crystal, symmetry, case, theory, remark, result
LiSbSe2, Cmme, -, PET-OMat-S (machine-learned potential), -, Hill-averaged shear modulus GH 25.17 GPa; Hill-averaged Young's modulus 64.00 GPa; maximum zone-centre vibrational frequency of the computational cell 236.5 cm^-1; energy relative to the ordered I41/amd structure 3.721 meV per atom; Voigt-Reuss-Hill Poisson ratio ν_VRH 0.271; polycrystalline longitudinal sound velocity 3.979 km/s
SiZrN2, P4/mmm, -, WC, -, calculated Eg 0.00 eV
potassium cadmium antimonide KCdSb, No. 129, -, DFT-PBEsol, -, incompressibility 25 GPa
indium gallium aluminum nitride In2GaAl3N6, No. 8, -, DFT-PBE, doubtful: it includes the strain energy of another functional's geometry, ΔHf -0.69 eV/atom
Pt3SSe5, No. 156, -, PBE+D3(BJ), -, density of electronic states g(E) within roughly 0.2 eV on either side of the Fermi level 0.214 states/eV per atom
ordered Hf1.5Ti1.5C2, No. 156, under 4 GPa pressure, WC, -, density of electronic states g(E) within roughly 0.2 eV on either side of the Fermi level 0.408 states/eV per atom
SrAgSH, No. 129, -, SevenNet-0 (machine-learned potential), doubtful: it relaxed to a cell whose proportions differ from the given one's by over 8%; without LO-TO splitting, highest Γ-point phonon frequency 941 cm^-1
magnesium cadmium zinc oxide Mg2Cd2Zn3O7, No. 160, biaxially strained by -2.4% in the (0001) plane, DFT-PBE, -, strain energy 9.539 meV per atom; average in-plane stress (tensile positive) -4.697 GPa